HSE06 run on α-Al2O3 in R-3c, Cl on O's site next to F on O's site, charge -1, spin 1/2, about C1 symmetry, nucleus: Al with 5 O at 1.83 to 2.23 Å, 2.44 Å from the atom with the most spin (remark: this charge is never the stable one; the isotropic part lacks core polarization) finished: principal ²⁷Al hyperfine coupling of smallest magnitude = 770 MHz, aluminum-27 A-tensor principal value ranked second by magnitude = 771 MHz, principal ²⁷Al hyperfine coupling of largest magnitude = 854 MHz
HSE06 run on aluminum nitride, substitutional strontium impurity at the aluminum site, charge 0, spin 1/2, about Cs symmetry, nucleus: Al with 4 N at 1.87 to 1.90 Å, 3.2 Å from the atom with the most spin, mean of 2 alike (remark: the isotropic part lacks core polarization) finished: principal ²⁷Al hyperfine coupling of smallest magnitude = 0.51 MHz, aluminum-27 A-tensor principal value ranked second by magnitude = 0.58 MHz, principal ²⁷Al hyperfine coupling of largest magnitude = 2.11 MHz